First-principles data

## Zn$_2$HgCdTe$_2$Se$_2$ (space group Pm)
GGA-PBEsol results
remark: doubtful: the gap is so narrow that the bands may be inverted
harmonic mean of the directional hole effective masses: 0.087 mₑ

## CuCs$_5$Sb$_2$ (space group R$\bar{3}$m)
GGA-PBEsol results
harmonic mean of the directional hole effective masses: 0.760 mₑ
isotropic shear modulus μ (Hill approximation): 5.05 GPa
Hill-averaged Young's modulus: 13.58 GPa
C$_{11}$: 26.46 GPa
C$_{12}$: 11.55 GPa

## BiCaS$_2$Br (space group C2/m)
r²SCAN+D3(BJ)+SOC results
harmonic mean of the directional hole effective masses: 2.639 mₑ

## Ga$_3$In$_2$PAs$_4$ (space group Imm2)
r²SCAN results
harmonic mean of the directional hole effective masses: 0.103 mₑ

## BeSeO (space group P2$_1$3)
GGA-PBEsol results
harmonic mean of the directional hole effective masses: 0.731 mₑ
highest zone-center phonon frequency of the computed cell: 558.9 cm⁻¹

## As3PSe6 (space group Cm)
r²SCAN+D3(BJ) results
remark: doubtful
harmonic mean of the directional hole effective masses: 0.527 mₑ

## Sn2Si5C (space group I-4)
GGA-PBEsol results
remark: doubtful: the gap is so narrow that the bands may be inverted
harmonic mean of the directional hole effective masses: 0.274 mₑ

## SnGeSi$_2$O$_8$ (space group P1)
LAK results
remark: doubtful
harmonic mean of the directional hole effective masses: 2.901 mₑ

## WTiO$_5$ (space group Cm)
GGA-PBEsol results
harmonic mean of the directional hole effective masses: 2.242 mₑ
isotropic shear modulus μ (Hill approximation): 53.37 GPa
Hill-averaged Young's modulus: 143.2 GPa
Poisson's ratio ν$_H$ in the Hill approximation: 0.341
longitudinal sound velocity v$_l$ (polycrystalline): 6.255 km s⁻¹

## Cu$_4$Si$_2$Te$_5$Se (space group P1)
r²SCAN results
harmonic mean of the directional hole effective masses: 0.256 mₑ
mixing enthalpy with respect to Cc Cu$_2$SiSe$_3$ and Cc Cu$_2$SiTe$_3$: 20.50 meV per atom

## CsAsH (space group C2/m)
LDA results
remark: doubtful: the gap is so narrow that the bands may be inverted
harmonic mean of the directional hole effective masses: 0.458 mₑ

## Cd$_2$BeMgTe$_4$ (space group Cm)
GGA-PBEsol results
harmonic mean of the directional hole effective masses: 0.255 mₑ
isotropic shear modulus μ (Hill approximation): 16.46 GPa
Hill-averaged Young's modulus: 43.79 GPa
Poisson's ratio ν$_H$ in the Hill approximation: 0.330
longitudinal sound velocity v$_l$ (polycrystalline): 3.527 km s⁻¹

## Ga$_2$Ag$_2$SSe$_3$ (space group C2)
r²SCAN results
harmonic mean of the directional hole effective masses: 0.321 mₑ
median optical transition energy: 5.133 eV

## Zn$_2$SrRb$_2$Se$_3$S (space group Cm)
HLE16 results
remark: doubtful
harmonic mean of the directional hole effective masses: 1.204 mₑ

## bismuth telluride chloride (BiTeCl) (space group P6$_3$mc), 2D slab, layer count 3
GGA-PBEsol results
remark: doubtful: the gap is so narrow that the bands may be inverted
harmonic mean of the directional hole effective masses: 1.482 mₑ

## Ca2SiGeO6 (space group Fm-3m)
EV93 results
remark: doubtful
harmonic mean of the directional hole effective masses: 0.935 mₑ